DSH predicts that LiCuGa2Se4 (space group I-42m) (+0.5% uniaxial strain along [100]) has a calculated VBM–CBM gap of 2.1 eV.